compound  symmetry  case  theory  volume [Å³ per atom]
SnGe3  P-4m2  biaxially strained by -1% in the (110) plane  DFT-PBEsol  25